amorphous Ga-Zn-O with Ga:Zn = 1:2, O atom (of those within 4 Å) whose 1s level changes most at an O vacancy (charge 0) / LAK with a full core hole on r2SCAN geometries (remark: such values missed their lab check; a learned potential made the glass; some sites include a lasting rearrangement of the glass) / shift in the centre of gravity of the O K-edge absorption with respect to the same atom in the absence of the defect, mean across the 5 sites with 1 Ga and 3 Zn bonded neighbours: -0.02 eV / O K-edge XAS centroid shift versus the same atom in the defect-free cell, averaged over 8 sites with 4 Zn neighbours: -0.01 eV